Computed values

Task: estimate the r2SCAN result for La2PtCu5 [Cmcm].
Answer: real permittivity ε′ at 633 nm -5.6 and imaginary part of the dielectric function at 633 nm 13

Q: What does r2SCAN give for orthorhombic La2AgSi [#38]?
A: The total magnetic moment per atom is 0.19 μ_B/atom.

Q: What does r2SCAN give for hexagonal ErAgSi [#189]?
A: The average volume per atom is 19.4 Å³/atom.

Task: estimate the r2SCAN+rVV10 result for trigonal NaMgPuCl6 [#163].
Answer: ΔE to next VB (same spin) 0.00 eV and E_VBM − E_VBM(opposite spin) 2.30 eV

Q: What does r2SCAN give for tetragonal Ni12Ga3Ge [#123]?
A: The number of 3d electrons per nickel atom in filled states is 8.8, the centre of gravity of the occupied Ni 3d states with respect to the Fermi energy is -2.00 eV, the number of 4s electrons per gallium atom in filled states is 1.3, the centre of gravity of the occupied Ga 4s states with respect to the Fermi energy is -7.41 eV, the number of 4p electrons per gallium atom in filled states is 2.5 and the centre of gravity of the occupied Ga 4p states with respect to the Fermi energy is -4.35 eV.

Task: estimate the r2SCAN result for rhombohedral Sc2AgC [#166].
Answer: theoretical electronic band gap 0.00 eV

Q: What does r2SCAN give for tetragonal La2MgSnC [#123]?
A: The lightness in the CIE L*a*b* color space is 71, the color coordinate a* is 1, the color parameter b* is -5 and the CIELAB chroma is 5.

Q: What does r2SCAN + spin-orbit coupling give for monoclinic tungsten dioxydibromide (WO2Br2) [#9]?
A: The valence-band spin-splitting energy is 13 meV, the linear spin-splitting coefficient for holes is 0.15 eV Å, the SOC-induced conduction-band spin splitting is 44 meV and the CB spin-splitting coefficient α is 0.50 eV Å.

Task: estimate the r2SCAN+U+rVV10 result for monoclinic MoO(HSO4)(SO4) [#14].
Answer: pressure coefficient of the band gap dE_g/dP 8.4 meV/GPa, theoretical ∂E_g/∂(ln V) -0.31 eV, theoretical volume deformation potential of the minimum direct band gap -0.19 eV, volume scaling exponent of the magnetic moment 0.08 and bulk modulus (K) 37.4 GPa

Q: What does r2SCAN give for monoclinic La3CoGa [#12]?
A: The width of the photon-energy range with hyperbolic dispersion is 0.00 eV and the average interband contribution to Im(ε) in the 800–2500 nm range is 42.

Q: What does r2SCAN give for SrPt2InGe [P21/m]?
A: The width of the photon-energy range with hyperbolic dispersion is 0.00 eV and the average interband contribution to Im(ε) in the 800–2500 nm range is 33.

Q: What does r2SCAN+rVV10 give for tetragonal Fr4VS4 [#137]?
A: The size of the spin moment per vanadium atom with spin-orbit interaction included is 0.88 μB and the total spin moment (SOC included) is 1.00 μB per formula unit.